Simulation summary

| Formula | Space group | System | Theory | Remark | Result |
|---|---|---|---|---|---|
| V3Pd2 | I4/mmm | neutral C interstitial, 25-atom cell, from the pure elements | DFT-LDA | doubtful: it includes the strain energy of another functional's geometry | formation energy -0.60 eV |
| Ac2MnO2Se2 | P-1 | neutral O vacancy, 28-atom cell | SCAN | - | net spin moment of the cell 0.000 μB; largest spin moment on one atom 4.496 μB |
| VMo2 (001) | C2/m, No. 12 | film thickness 4.4 Å | HSE | - | calculated band gap 0.00 eV |
| Fe4Pt5 (110) | I4/mmm, No. 139 | film thickness 22.7 Å | r²SCAN+rVV10 | doubtful: it includes the strain energy of another functional's geometry | surface energy 2.67 J/m² |
| Mg2FeCo3 | R-3m, No. 166 | Zn atom occupying a Co lattice site, 1 in every 12 substituted | GGA-PBEsol | - | lattice constant a 4.828 Å; lattice constant c 11.59 Å; mean distance from the doped site to its 6 nearest neighbours 2.451 Å; change in volume per atom 1.414 % |
| AcLaTl2Te4 | P2/m, No. 10 | - | HSE | - | bulk modulus 28 GPa |
| Na2PuCl6 | C2/m, No. 12 | - | r²SCAN | - | volume 28.5 Å³ per atom |
| ordered Rb0.5K0.5HI2 | I422, No. 97 | - | vdW-DF-cx | - | bulk modulus 12 GPa |